Relaxed structures from a DFT study of one V atom on free-standing monolayer h-BN with a 21.8° tilt boundary of pentagons and heptagons, with N-N bonds

They can include metastable forms and reference structures, such as a clean host or a free molecule. Learned potentials proposed many of the starting structures, and made any amorphous part.

A slab (B48N48V, net moment 3 μB), relaxed in r2SCAN+rVV10:
97
Lattice="13.253 0 0 0 19.338 0 0 0 14" pbc="T T F"
N 2.928 0.012 5.667
N 9.547 0.011 5.683
N 11.784 0.727 5.849
B 3.79 1.119 5.811
B 10.41 1.119 5.814
B 3.79 18.242 5.805
B 10.409 18.242 5.808
N 11.785 18.637 5.84
N 5.162 0.726 5.864
N 5.161 18.634 5.861
B 1.542 0.03 5.973
B 8.154 0.011 5.955
N 3.299 16.95 6.037
N 0.957 1.384 6.095
N 7.587 1.371 6.118
B 6.177 1.693 6.108
B 12.8 1.699 6.09
N 3.295 2.406 6.053
N 9.92 2.406 6.057
N 9.921 16.955 6.054
B 6.177 17.666 6.101
B 12.787 17.666 6.115
N 0.959 17.989 6.129
N 7.586 17.988 6.113
B 1.87 2.54 6.2
B 8.495 2.531 6.213
B 1.881 16.814 6.214
B 8.495 16.828 6.209
N 5.682 3.068 6.309
N 12.307 3.072 6.296
B 4.27 3.414 6.34
B 10.895 3.416 6.336
B 4.273 15.941 6.326
B 10.892 15.943 6.336
N 5.684 16.289 6.297
N 12.306 16.287 6.301
N 1.399 3.87 6.489
N 8.026 3.864 6.503
B 13.239 4.144 6.549
B 13.239 15.212 6.545
N 1.399 15.484 6.478
N 8.026 15.494 6.497
B 6.614 4.141 6.561
B 6.615 15.216 6.552
N 3.788 4.729 6.668
N 10.414 4.73 6.667
B 2.353 4.934 6.736
B 8.978 4.931 6.742
B 2.355 14.42 6.724
B 8.978 14.427 6.737
N 3.789 14.627 6.654
N 10.414 14.629 6.663
N 12.771 5.484 6.847
N 6.145 13.876 6.845
N 12.771 13.873 6.839
N 6.145 5.481 6.855
B 4.739 5.792 6.916
B 11.365 5.793 6.912
B 4.74 13.564 6.905
B 11.365 13.564 6.907
N 1.873 6.24 7.093
N 8.5 6.238 7.097
B 0.452 6.537 7.138
B 7.079 6.536 7.142
B 0.452 12.819 7.128
B 7.079 12.822 7.136
N 1.874 13.115 7.081
N 8.5 13.12 7.091
N 4.275 7.13 7.217
N 10.902 7.131 7.215
N 4.276 12.227 7.208
N 10.902 12.228 7.211
B 2.848 7.262 7.383
B 9.474 7.261 7.382
N 6.595 7.888 7.437
N 13.221 7.888 7.435
B 5.185 8.272 7.402
B 11.811 8.273 7.4
B 5.185 11.085 7.398
B 11.811 11.085 7.397
N 6.595 11.47 7.433
N 13.221 11.469 7.429
B 2.848 12.095 7.374
B 9.474 12.097 7.378
N 4.636 9.679 7.535
N 11.262 9.679 7.533
N 2.363 8.503 7.823
N 8.99 8.504 7.821
B 0.965 8.85 7.76
B 7.591 8.85 7.76
B 3.195 9.679 7.764
B 9.821 9.679 7.762
B 0.965 10.509 7.757
B 7.591 10.509 7.758
N 2.363 10.855 7.818
N 8.99 10.856 7.818
V 1.088 18.354 8.333

A slab (B48N48V, net moment 3 μB), relaxed in r2SCAN+rVV10:
97
Lattice="13.253 0 0 0 19.338 0 0 0 14" pbc="T T F"
N 2.938 19.331 5.702
N 9.559 19.329 5.711
B 3.8 1.103 5.819
B 3.8 18.226 5.848
B 10.419 18.217 5.836
N 5.172 0.71 5.874
B 10.406 1.092 5.929
N 5.172 18.618 5.892
N 11.795 18.607 5.928
N 11.787 0.694 6.05
N 3.31 2.396 6.043
N 9.932 16.924 6.033
B 1.547 19.332 5.973
B 8.161 19.328 5.968
N 0.984 1.357 6.115
N 7.596 1.353 6.138
B 6.187 1.678 6.117
N 9.928 2.387 6.128
N 3.308 16.939 6.093
B 6.188 17.647 6.118
N 0.974 17.971 6.147
N 7.598 17.965 6.111
B 12.835 1.677 6.222
B 1.888 2.522 6.206
B 1.884 16.811 6.244
B 8.506 16.803 6.198
B 12.822 17.639 6.152
B 8.5 2.515 6.252
N 5.695 3.056 6.312
B 4.283 3.403 6.337
B 10.909 15.92 6.336
N 5.694 16.273 6.323
N 12.323 16.267 6.319
N 12.321 3.053 6.374
B 10.906 3.398 6.408
B 4.282 15.928 6.367
N 1.413 3.851 6.513
N 8.035 3.851 6.528
N 1.413 15.477 6.528
N 8.038 15.472 6.494
B 0.003 4.13 6.598
B 6.624 4.129 6.574
B 0.002 15.195 6.576
B 6.626 15.198 6.566
N 3.801 4.717 6.672
N 10.426 4.715 6.71
B 8.992 14.406 6.74
N 3.801 14.614 6.695
N 10.428 14.608 6.668
B 2.366 4.918 6.752
B 8.989 4.916 6.775
B 2.366 14.411 6.768
N 6.156 5.469 6.867
N 12.785 5.468 6.886
B 4.751 5.78 6.925
B 4.752 13.549 6.935
B 11.379 13.546 6.925
N 6.157 13.859 6.865
N 12.785 13.856 6.867
B 11.379 5.778 6.952
N 1.887 6.224 7.115
N 8.511 6.224 7.124
N 1.886 13.104 7.121
N 8.513 13.102 7.103
B 0.466 6.523 7.167
B 7.09 6.522 7.163
N 4.288 7.117 7.232
N 10.914 7.116 7.249
N 4.288 12.212 7.239
N 10.915 12.21 7.231
B 0.466 12.804 7.163
B 7.092 12.805 7.152
B 2.861 7.247 7.402
B 9.486 7.246 7.413
B 5.197 8.258 7.422
B 11.825 8.258 7.432
B 5.198 11.07 7.422
B 11.825 11.069 7.425
B 2.861 12.081 7.408
B 9.487 12.08 7.396
N 6.607 7.873 7.459
N 13.235 7.874 7.464
N 6.608 11.454 7.453
N 13.234 11.454 7.462
N 4.649 9.664 7.558
N 11.275 9.664 7.563
N 2.377 8.488 7.846
N 9.001 8.489 7.849
B 0.978 8.834 7.788
B 7.603 8.835 7.785
B 3.208 9.664 7.789
B 9.834 9.664 7.79
B 0.978 10.493 7.789
B 7.604 10.494 7.781
N 2.377 10.84 7.849
N 9.002 10.841 7.842
V 11.677 0.879 8.298

A slab (B48N48V, net moment 1 μB), relaxed in r2SCAN+rVV10:
97
Lattice="13.253 0 0 0 19.338 0 0 0 14" pbc="T T F"
B 12.759 17.518 5.825
N 12.315 16.127 5.891
N 11.843 18.552 5.909
B 10.872 15.882 6.018
N 9.916 16.968 5.995
B 13.243 15.094 6.241
N 3.285 16.96 6.233
B 3.771 18.272 6.227
B 10.484 18.272 6.203
N 2.89 0.04 6.265
N 10.402 14.558 6.348
N 1.396 15.427 6.328
B 1.863 16.786 6.277
B 8.511 16.824 6.273
N 0.902 17.937 6.291
N 5.147 18.654 6.335
B 1.475 0.033 6.446
N 8.027 15.468 6.406
B 4.277 15.936 6.386
N 5.687 16.294 6.395
B 6.195 17.684 6.386
N 7.616 17.993 6.438
N 5.152 0.733 6.49
B 3.772 1.123 6.495
B 8.973 14.381 6.541
B 6.619 15.201 6.524
B 11.355 13.501 6.65
N 12.771 13.775 6.568
B 2.359 14.374 6.593
N 3.792 14.598 6.581
B 8.244 19.316 6.731
N 0.9 1.36 6.846
B 6.195 1.663 6.791
N 3.274 2.391 6.784
B 4.743 13.541 6.849
N 6.145 13.855 6.779
N 7.612 1.323 6.901
B 1.84 2.524 6.903
N 1.873 13.073 6.947
N 9.679 19.268 6.881
N 5.686 3.042 6.991
B 4.269 3.399 7.014
B 0.451 12.77 6.991
N 8.497 13.089 6.951
B 8.514 2.478 7.113
N 12.299 3.112 7.142
N 1.391 3.875 7.134
N 10.895 12.204 7.096
B 7.079 12.807 7.076
N 8.029 3.844 7.192
B 6.617 4.128 7.191
B 13.236 4.183 7.181
N 4.276 12.219 7.201
B 12.766 1.744 7.287
N 9.931 2.32 7.286
B 10.883 3.395 7.265
N 3.789 4.73 7.269
N 10.403 4.742 7.32
B 2.352 4.944 7.312
N 12.767 5.535 7.344
B 9.472 12.094 7.31
B 10.488 1.016 7.384
B 8.97 4.936 7.363
N 6.145 5.488 7.397
B 4.741 5.805 7.44
B 11.358 5.825 7.416
B 11.805 11.094 7.424
N 13.219 11.469 7.437
B 2.848 12.095 7.357
B 5.185 11.101 7.491
N 6.594 11.485 7.479
N 1.873 6.274 7.575
N 8.492 6.269 7.594
B 0.453 6.588 7.579
B 7.074 6.563 7.617
N 10.894 7.177 7.613
N 4.275 7.16 7.65
B 5.184 8.311 7.746
B 11.808 8.321 7.709
N 11.255 9.723 7.718
B 2.848 7.307 7.81
B 9.469 7.31 7.797
N 6.592 7.933 7.817
N 13.22 7.949 7.791
N 4.632 9.72 7.761
V 12.61 18.476 7.8
N 11.838 0.848 7.892
B 0.961 10.563 7.898
B 7.592 10.565 7.896
N 2.36 10.914 7.93
N 8.991 10.917 7.905
B 3.193 9.739 7.999
B 9.818 9.741 7.966
B 0.964 8.919 8.069
B 7.589 8.916 8.066
N 2.363 8.574 8.175
N 8.988 8.578 8.158

A slab (B48N48V, net moment 1 μB), relaxed in r2SCAN+rVV10:
97
Lattice="13.253 0 0 0 19.338 0 0 0 14" pbc="T T F"
B 12.764 1.83 5.811
N 11.846 0.795 5.872
N 12.319 3.219 5.908
N 9.918 2.379 5.99
B 10.875 3.464 6.034
B 3.774 1.069 6.216
B 10.488 1.072 6.171
N 3.287 2.381 6.243
N 2.893 19.3 6.239
N 5.15 0.686 6.321
N 0.904 1.404 6.284
B 8.514 2.519 6.276
B 1.865 2.555 6.289
B 13.246 4.247 6.275
N 7.619 1.348 6.428
B 6.198 1.656 6.384
N 5.69 3.047 6.412
B 4.279 3.403 6.409
N 1.399 3.913 6.361
N 8.03 3.873 6.431
N 10.405 4.783 6.383
B 1.477 19.305 6.422
B 3.775 18.214 6.459
N 5.155 18.605 6.459
B 6.622 4.138 6.553
N 3.795 4.74 6.622
B 2.361 4.963 6.637
B 8.976 4.959 6.577
N 12.774 5.563 6.614
B 8.248 0.021 6.704
B 11.358 5.838 6.693
N 3.278 16.944 6.741
N 9.684 0.067 6.839
N 6.148 5.483 6.82
B 6.199 17.674 6.76
N 0.905 17.976 6.813
B 4.746 5.795 6.893
B 1.844 16.811 6.865
N 7.616 18.014 6.871
N 8.5 6.248 6.997
N 1.876 6.262 7.001
B 0.454 6.567 7.042
B 4.272 15.937 6.978
N 5.689 16.294 6.958
B 7.082 6.53 7.12
N 10.898 7.134 7.142
N 1.395 15.46 7.101
N 12.303 16.223 7.107
B 8.517 16.858 7.08
N 4.279 7.117 7.247
N 3.793 14.606 7.241
B 6.621 15.209 7.165
B 13.239 15.152 7.152
N 8.033 15.492 7.164
B 10.888 15.94 7.232
N 9.936 17.015 7.248
N 12.771 13.801 7.327
B 2.356 14.392 7.286
B 8.973 14.401 7.343
N 10.406 14.593 7.297
B 12.771 17.591 7.251
B 10.493 18.319 7.342
B 2.851 7.242 7.406
B 9.475 7.245 7.355
B 4.744 13.533 7.424
B 11.361 13.512 7.403
N 6.149 13.849 7.38
N 6.598 7.853 7.52
N 13.222 7.869 7.484
B 5.188 8.238 7.528
B 11.809 8.244 7.466
N 4.279 12.179 7.648
N 10.897 12.162 7.616
B 0.457 12.75 7.572
B 7.077 12.776 7.611
N 1.877 13.064 7.563
N 8.496 13.069 7.586
N 11.258 9.617 7.749
B 11.812 11.019 7.723
V 12.598 0.866 7.774
N 4.636 9.621 7.787
B 5.187 11.03 7.757
N 6.595 11.408 7.824
N 13.223 11.392 7.8
B 2.852 12.034 7.809
B 9.472 12.03 7.801
N 8.994 8.424 7.946
B 0.965 8.778 7.939
B 7.595 8.776 7.932
N 11.842 18.487 7.852
N 2.364 8.427 7.975
B 3.197 9.604 8.027
B 9.821 9.601 7.996
B 0.968 10.424 8.09
B 7.592 10.427 8.085
N 2.367 10.771 8.189
N 8.991 10.766 8.175

A slab (B48N48V, net moment 1 μB), relaxed in r2SCAN+rVV10:
97
Lattice="13.253 0 0 0 19.338 0 0 0 14" pbc="T T F"
B 12.776 17.504 5.818
N 12.332 16.115 5.907
N 11.858 18.54 5.884
B 10.888 15.87 6.033
N 9.931 16.955 5.993
N 2.905 0.033 6.243
N 3.3 16.952 6.247
B 3.786 18.264 6.221
B 10.5 18.262 6.181
B 0.006 15.086 6.274
B 1.878 16.779 6.293
B 8.526 16.814 6.278
N 0.917 17.929 6.289
N 5.163 18.646 6.326
B 1.49 0.027 6.426
N 10.417 14.549 6.378
N 1.411 15.42 6.362
N 8.043 15.46 6.429
B 4.292 15.93 6.412
N 5.702 16.286 6.415
B 6.211 17.677 6.388
N 7.632 17.985 6.433
N 5.168 0.728 6.463
B 3.788 1.118 6.463
N 12.786 13.77 6.611
B 2.374 14.37 6.638
B 8.989 14.373 6.573
N 3.807 14.594 6.624
B 6.634 15.195 6.552
N 3.29 2.389 6.743
B 11.37 13.495 6.688
B 8.26 19.312 6.711
N 0.917 1.357 6.815
B 6.211 1.659 6.764
N 6.161 13.85 6.819
N 7.628 1.319 6.876
B 1.857 2.522 6.865
B 4.758 13.538 6.894
N 9.696 19.265 6.851
N 5.702 3.039 6.959
B 4.284 3.396 6.978
B 0.467 12.767 7.039
N 1.888 13.071 7.001
N 8.513 13.084 6.992
B 8.53 2.475 7.084
N 12.315 3.11 7.106
N 1.407 3.874 7.097
B 13.251 4.181 7.148
N 10.91 12.199 7.136
B 7.095 12.803 7.117
B 10.9 3.393 7.232
N 8.045 3.841 7.166
B 6.633 4.124 7.166
N 3.805 4.727 7.238
N 4.291 12.216 7.247
B 12.783 1.742 7.254
N 9.948 2.318 7.252
N 10.418 4.739 7.294
B 2.368 4.941 7.281
B 8.986 4.932 7.342
N 12.783 5.533 7.319
B 9.487 12.088 7.35
B 10.505 1.014 7.351
N 6.161 5.484 7.379
B 4.756 5.8 7.421
B 11.373 5.821 7.397
B 2.863 12.091 7.406
B 5.2 11.095 7.526
B 11.821 11.089 7.46
N 6.61 11.48 7.517
N 13.234 11.464 7.48
N 1.889 6.27 7.555
N 8.508 6.263 7.583
B 0.469 6.583 7.563
B 7.089 6.557 7.608
N 4.291 7.154 7.643
N 10.909 7.171 7.609
B 11.824 8.314 7.716
N 11.27 9.716 7.742
B 2.864 7.299 7.802
B 9.484 7.303 7.796
N 6.608 7.925 7.822
N 13.236 7.942 7.791
B 5.199 8.303 7.754
N 4.648 9.712 7.785
V 12.617 18.472 7.783
N 11.855 0.848 7.86
B 0.977 10.555 7.934
B 7.608 10.557 7.928
N 9.007 10.909 7.941
B 3.208 9.729 8.023
B 9.834 9.732 7.99
N 2.375 10.906 7.973
B 0.98 8.908 8.082
B 7.605 8.906 8.081
N 2.378 8.562 8.182
N 9.004 8.567 8.17

A slab (B48N48V, net moment 1 μB), relaxed in r2SCAN+rVV10:
97
Lattice="13.253 0 0 0 19.338 0 0 0 14" pbc="T T F"
V 12.35 19.32 4.879
N 11.799 1.249 6.12
N 11.802 18.075 6.143
B 10.448 1.209 6.62
B 10.449 18.119 6.639
N 9.643 19.333 6.619
B 12.78 1.887 6.935
N 2.913 19.334 6.867
B 3.787 1.103 7.007
B 12.781 17.445 6.968
B 3.786 18.231 7.035
B 1.482 19.335 6.975
N 5.167 0.712 7.078
N 0.918 1.401 7.082
N 0.918 17.934 7.112
N 5.167 18.622 7.094
B 8.255 19.335 7.089
N 3.297 2.396 7.235
N 7.633 1.334 7.318
B 6.208 1.657 7.329
N 9.943 2.367 7.288
B 1.862 2.531 7.343
N 3.297 16.944 7.29
N 9.944 16.969 7.32
N 7.634 18.001 7.336
B 1.862 16.808 7.391
B 6.208 17.68 7.355
B 8.528 2.491 7.494
B 8.528 16.846 7.524
N 5.703 3.034 7.557
N 12.318 3.116 7.562
B 4.284 3.388 7.568
B 10.898 3.398 7.625
B 4.284 15.954 7.625
N 12.319 16.223 7.607
N 5.703 16.308 7.605
N 1.411 3.856 7.724
B 10.898 15.941 7.667
N 8.047 3.813 7.849
N 1.411 15.485 7.782
B 0.005 4.147 7.869
B 6.633 4.099 7.86
N 3.806 4.703 7.917
B 0.005 15.194 7.922
B 6.633 15.243 7.907
N 8.047 15.527 7.891
N 10.422 4.687 8.049
B 2.37 4.91 7.999
N 3.806 14.641 7.981
B 8.988 4.887 8.109
N 6.163 5.445 8.149
B 2.37 14.432 8.061
N 10.422 14.653 8.094
N 12.787 5.464 8.231
B 4.758 5.764 8.184
B 4.758 13.578 8.237
N 6.163 13.897 8.199
B 8.989 14.453 8.153
B 11.377 5.757 8.296
B 11.377 13.583 8.34
N 12.787 13.877 8.284
N 1.892 6.214 8.39
N 8.511 6.201 8.446
N 1.893 13.128 8.449
B 0.472 6.52 8.478
B 7.091 6.504 8.45
N 4.294 7.108 8.479
N 4.294 12.232 8.523
B 0.471 12.82 8.528
B 7.091 12.836 8.49
N 8.511 13.138 8.487
N 10.915 7.101 8.583
N 10.915 12.237 8.616
B 2.868 7.241 8.655
B 9.484 7.233 8.717
N 6.608 7.864 8.715
B 5.201 8.254 8.669
B 11.825 8.253 8.749
B 5.201 11.083 8.692
N 6.608 11.472 8.74
B 2.868 12.097 8.701
B 9.484 12.103 8.749
N 13.239 7.872 8.768
N 4.657 9.668 8.803
B 11.825 11.084 8.771
N 13.239 11.464 8.803
N 11.277 9.667 8.875
B 7.599 8.835 9.026
B 3.218 9.666 9.034
B 7.599 10.497 9.038
N 2.388 8.489 9.087
N 8.996 8.491 9.103
B 0.989 8.837 9.06
B 9.83 9.666 9.068
B 0.989 10.496 9.078
N 2.388 10.843 9.115
N 8.996 10.841 9.121

A slab (B48N48V, net moment 3 μB), relaxed in r2SCAN+rVV10:
97
Lattice="13.253 0 0 0 19.338 0 0 0 14" pbc="T T F"
V 1.006 18.06 4.994
N 2.941 0.013 6.812
N 9.559 0.014 6.883
B 1.528 0.037 7.016
N 5.173 0.73 7.041
B 3.801 1.124 6.96
B 10.423 1.12 7.014
B 3.801 18.247 6.99
B 10.42 18.244 7.003
N 11.796 18.639 7.047
B 8.165 0.014 7.147
N 11.797 0.729 7.056
N 5.172 18.639 7.061
N 3.307 2.413 7.196
N 3.313 16.957 7.243
N 9.932 16.955 7.238
B 12.801 17.653 7.246
N 0.971 17.977 7.225
N 0.97 1.392 7.26
N 7.597 1.374 7.306
B 6.188 1.697 7.284
B 12.815 1.705 7.271
N 9.932 2.408 7.251
B 6.189 17.671 7.297
N 7.598 17.99 7.304
B 1.881 2.544 7.357
B 8.506 2.534 7.4
B 1.89 16.809 7.356
B 8.506 16.83 7.395
N 5.693 3.073 7.476
N 12.318 3.077 7.479
B 4.28 3.419 7.496
B 10.907 3.419 7.521
B 4.285 15.947 7.528
B 10.903 15.942 7.514
N 5.696 16.295 7.5
N 12.316 16.284 7.475
N 1.411 3.875 7.658
N 8.036 3.868 7.682
B -0.001 4.149 7.723
B 6.624 4.145 7.733
B 6.626 15.22 7.746
B 13.251 15.212 7.724
N 1.411 15.488 7.664
N 8.038 15.496 7.685
N 3.8 4.734 7.832
N 10.425 4.734 7.849
N 10.425 14.629 7.847
B 2.364 4.938 7.903
B 8.99 4.935 7.921
B 2.366 14.425 7.916
B 8.989 14.428 7.923
N 3.801 14.632 7.851
N 6.156 5.486 8.026
N 12.783 5.488 8.023
N 6.157 13.88 8.039
N 12.783 13.875 8.025
B 4.75 5.796 8.084
B 11.377 5.797 8.09
B 4.752 13.568 8.098
B 11.376 13.566 8.091
N 1.885 6.244 8.264
N 8.511 6.242 8.275
B 0.464 6.541 8.312
B 7.09 6.539 8.318
B 0.464 12.822 8.318
B 7.09 12.824 8.325
N 1.885 13.12 8.275
N 8.511 13.122 8.279
N 4.287 7.134 8.39
N 10.913 7.134 8.395
N 4.287 12.23 8.399
N 10.913 12.229 8.397
B 2.859 7.265 8.556
B 9.485 7.264 8.562
N 6.606 7.891 8.616
N 13.233 7.892 8.614
B 5.196 8.275 8.58
B 11.823 8.276 8.581
B 5.197 11.087 8.584
B 11.823 11.087 8.583
N 6.606 11.473 8.619
N 13.233 11.472 8.617
B 2.86 12.098 8.565
B 9.485 12.099 8.565
N 4.647 9.681 8.716
N 11.274 9.682 8.717
B 0.976 8.851 8.941
B 7.602 8.852 8.941
B 3.207 9.681 8.946
B 9.833 9.681 8.947
B 0.977 10.511 8.943
B 7.602 10.511 8.943
N 2.375 8.505 9.002
N 9.001 8.506 9.003
N 2.375 10.857 9.006
N 9.001 10.857 9.005

A slab (B48N48V, net moment 1 μB), relaxed in r2SCAN+rVV10:
97
Lattice="13.253 0 0 0 19.338 0 0 0 14" pbc="T T F"
N 2.384 8.489 4.905
N 8.992 8.492 4.894
B 0.985 8.837 4.935
B 9.827 9.667 4.931
B 0.985 10.496 4.925
N 2.384 10.844 4.89
N 8.992 10.842 4.88
B 7.596 8.836 4.971
B 3.214 9.667 4.964
B 7.596 10.498 4.962
N 11.273 9.668 5.125
N 13.235 7.872 5.224
B 11.822 8.253 5.246
N 4.653 9.668 5.196
B 11.822 11.084 5.232
N 13.235 11.464 5.203
B 2.865 7.241 5.333
B 9.48 7.234 5.278
N 6.604 7.864 5.281
B 5.198 8.254 5.325
B 5.198 11.083 5.311
N 6.604 11.472 5.263
B 2.865 12.097 5.308
B 9.48 12.103 5.255
N 10.912 7.101 5.413
N 10.912 12.237 5.388
N 8.508 6.201 5.548
B 0.468 6.519 5.512
B 7.088 6.503 5.542
N 4.291 7.107 5.51
N 4.291 12.231 5.485
B 0.468 12.82 5.481
B 7.088 12.835 5.516
N 8.508 13.138 5.518
N 1.889 6.213 5.596
N 1.889 13.127 5.562
B 11.374 5.757 5.698
B 11.374 13.583 5.665
N 12.784 13.877 5.725
N 6.16 5.444 5.841
N 12.784 5.463 5.76
B 4.754 5.763 5.804
B 4.755 13.576 5.773
N 6.16 13.896 5.81
N 10.419 4.687 5.946
B 8.985 4.887 5.885
B 8.985 14.453 5.853
N 10.419 14.652 5.911
B 2.366 4.909 5.987
B 2.367 14.431 5.951
N 3.803 14.639 6.032
N 8.044 3.813 6.145
B 0.001 4.147 6.122
B 6.63 4.098 6.131
N 3.803 4.701 6.068
B 0.002 15.193 6.087
B 6.63 15.241 6.101
N 8.044 15.527 6.115
N 1.408 15.484 6.229
N 1.408 3.855 6.264
B 10.895 15.941 6.338
N 5.7 3.032 6.432
N 12.315 3.116 6.432
B 4.281 3.386 6.418
B 10.895 3.398 6.37
B 4.281 15.953 6.387
N 12.315 16.223 6.399
N 5.7 16.306 6.405
B 8.525 2.491 6.503
B 8.525 16.847 6.48
B 1.859 2.53 6.646
B 1.859 16.807 6.619
B 6.204 17.68 6.65
N 7.63 1.335 6.68
B 6.204 1.657 6.666
N 9.94 2.368 6.709
N 3.294 16.942 6.723
N 9.941 16.97 6.683
N 7.63 18.001 6.667
N 3.294 2.395 6.751
N 5.163 0.713 6.917
N 0.915 1.401 6.911
N 0.915 17.934 6.894
N 5.163 18.622 6.909
B 8.251 19.336 6.911
B 3.783 1.103 6.984
B 12.778 17.446 7.037
B 3.783 18.231 6.971
B 1.479 19.336 7.025
B 12.777 1.888 7.059
N 2.91 19.335 7.132
B 10.445 1.21 7.378
B 10.446 18.12 7.364
N 9.64 19.334 7.381
N 11.797 1.25 7.876
N 11.798 18.076 7.86
V 12.35 19.324 9.12
